| compound | case | functional | remark | result |
|---|---|---|---|---|
| 8-formula-unit SrTiO₃ perovskite supercell with 4 Ba substituted for Sr | one quasi-random cell, (001) film clamped to the lattice of SrMoO3, space group Cc, pseudocubic axes a ≤ b | PBEsol on r2SCAN+rVV10 geometries | not checked against measurements; for one orientation of the dopants | site-averaged aa component of the Ti Born effective charge tensor 6.55 e; average Born dynamical charge of Ti along b 6.55 e; mean cc component of the Born effective charge tensor of Ti 6.91 e; site-averaged aa component of the O Born effective charge tensor -3.08 e; average Born dynamical charge of O along b -3.08 e; mean cc component of the Born effective charge tensor of O -3.19 e |
| the gas-phase dissociation Nb(O)H2⁺ (rearranged) → Nb(O)H⁺ + H | - | ωB97M-V//ωB97X-D3(BJ) | not checked against measurements; a ground state's spin is unsure | fragmentation energy at 0 K 2.61 eV |